[DFT-r2SCAN] Ti2In (I4/mmm), Ag substituting for In, 1 in 9: average DOS within approximately ±0.4 eV of the Fermi level = 0.853 states/eV per atom
[HSE12s] Pt2Ni2Cu2Al9 (P3m1, trigonal), neutral V(Pt) (site 1 of 2), 45-atom host supercell: average DOS within approximately ±0.4 eV of the Fermi level = 0.170 states/eV per atom
[DFT-PBEsol] NiAg2CuO4 (P2/m, monoclinic): average DOS within approximately ±0.4 eV of the Fermi level = 0.550 states/eV per atom, spin polarization ratio near the Fermi energy = -11.62 %, largest local spin magnetic moment μ_spin = 0.468 μB
[DFT (LDA)] Nb2VMo5 (I4/mmm, tetragonal), Ta(Nb), 25% Ta substitution: average DOS within approximately ±0.4 eV of the Fermi level = 0.642 states/eV per atom